monoclinic In2GaAs2Sb (Cm), (010) surface plane, thickness t = 6.4 Å by r²SCAN => EA 4.44 eV
CsCl-type CoSi, (110) surface plane, thickness t = 9.7 Å by PBEsol => mean NN distance 2.324 Å, film thickness (nucleus to nucleus) 7.972 Å, closest atom–atom distance 2.267 Å
hexagonal Li11Mg (P-6m2), neutral missing Li atom (v_{Li}) (site 3 of 6), 48-atom host supercell, Li-rich regime by PBE (remark: doubtful: it includes the strain energy of another functional's geometry) => defect formation enthalpy ΔHf 0.64 eV
trigonal SrAl2Si2 (P-3m1), Zn incorporated on the Al sublattice (Zn_{Al}), 1/12 substitution by PBE => ΔE_sub 0.42 eV
tetragonal PbS2 (I4/mcm), (100) surface plane, thickness t = 6.1 Å by PBEsol => E_vac − E_VBM 4.79 eV
α-LiAlO2 (R-3m), (10-10) surface, 8.2 Å film by PBEsol+D3 => vacuum work function 6.02 eV
ordered GaTe0.5S0.5, isolated sheet by r²SCAN (remark: doubtful) => EA 3.72 eV
Ir2PtNiSi4 (Pm), neutral Ir vacancy (site 2 of 2), 32-atom cell by PBE => density of electronic states g(E) within roughly 0.4 eV on either side of the Fermi level 0.261 states/eV per atom